unsupported (-111) nanosheet comprising 6 cationic layers of m-ZrO2 (P21/c), with 2 H2O taken up on each face, doped with 2 La for Zr and 1 O vacancy per 44 Å² cell, dopants in the outermost cation layer by PBEsol on r2SCAN+rVV10 geometries (remark: the same calculation in r2SCAN+rVV10 missed its lab check; includes a lasting rearrangement of the host) → energy of segregation from the slab's innermost layers (negative when energetically favourable) -1.042 eV per La